Calculated properties

compound; symmetry; system; functional; remark; computed band gap [eV]; measured
BMg (11-20) surface; R-3m; 7.8 Å thick; HISS; -; 0.0; -
Ru2WZn; P4/mmm; -; r²SCAN+D3(BJ)-ATM; -; 0.0; -
AuBa2P (11-20) surface; R3m; 11.4 Å thick; PBEsol; -; 0.6; -
AlGeSc (100) surface; P4/nmm; 15.4 Å thick; HSE06; -; 0.0; -
P2Ru3Ti (010) surface; Pmc21; 20.4 Å thick; r²SCAN+D3(BJ); -; 0.0; -
Al2N2Ti3V; P3m1; -; HSE06; -; 0.0; -
CoNi2Al2; -; (001) film, about 7 Å thick (on the ordered crystal's own axes), with Ag for the outermost Ni; PBEsol; -; 0.0; -
MgPdZnZr (110) surface; F-43m; 13.7 Å thick; HSE06; -; 0.0; -
NiPt2Si4; R-3m; -; r²SCAN+rVV10; -; 0.0; -
orthorhombic GdO3V (001) surface; -; 10.5 Å thick; HSE06; "not the ground state; doubtful"; 2.1; -
KLiSbTl; R3m; -; r2SCAN; -; 0.5; -
hafnia (010) surface; Pbcn; 11.4 Å thick; HSEsol+SOC; -; 5.7; bulk HfO2 (phase not stated): band gap 6.0 eV